Computed values

* YMg14Bi in #38: r2SCAN meta-GGA EFG V_zz (Y) -1.87 ×10²¹ V/m², EFG asymmetry (Y) 0.56, EFG V_zz (Bi) -49.4 ×10²¹ V/m², EFG asymmetry (Bi) 0.59, size of the Bi NMR quadrupolar coupling C_Q 504 MHz, highest NQR transition frequency for Bi 81.6 MHz
* Sr2LaRuO6 in #14: r2SCAN meta-GGA EFG V_zz (Sr) -5.05 ×10²¹ V/m², EFG asymmetry (Sr) 0.26, size of the Sr NMR quadrupolar coupling C_Q 37.2 MHz, highest NQR transition frequency for Sr 6.17 MHz, EFG V_zz (La) 3.45 ×10²¹ V/m², EFG asymmetry (La) 0.34
* NaTlHfCl6 in #163: r²SCAN+rVV10 EFG V_zz (Hf) -1.30 ×10²¹ V/m², EFG asymmetry (Hf) 0.00, size of the Hf NMR quadrupolar coupling C_Q 106 MHz, highest NQR transition frequency for Hf 22.8 MHz, EFG V_zz (Cl) 6.68 ×10²¹ V/m², EFG asymmetry (Cl) 0.28
* TiMnCo2Ir2In2 in #115: r2SCAN meta-GGA EFG V_zz (Ti) 0.30 ×10²¹ V/m², EFG asymmetry (Ti) 0.00, size of the Ti NMR quadrupolar coupling C_Q 1.78 MHz, highest NQR transition frequency for Ti 0.382 MHz, EFG V_zz (Mn) -0.24 ×10²¹ V/m², EFG asymmetry (Mn) 0.00